DFT results

At the r2SCAN+rVV10 level, alpha-TiNBr (Pmmn) shows a net spin moment of 0.00 Bohr magnetons per atom.
At the G0W0 from r2SCAN level, Mg4Te3Se (P-4m2) (start: r²SCAN) shows a lowest direct E$_{g}$^QP (G0W0 from r2SCAN) of 3.94 eV and an energy difference between the lowest direct and fundamental quasiparticle gaps (G₀W₀, r²SCAN starting point) of 0.00 eV.
According to BEEF-vdW, on RPBE's structures, the (100) surface of BaNiSi (barium nickel silicide) (P2$_{1}$/c) (slab: large) has an O adsorption energy (BEEF-vdW) of -1.75 eV.
According to DFT (r2SCAN), NiSb$_{3}$ (nickel antimonide) (Im$\bar{3}$) has a volume per atom of 24.2 Å³/atom.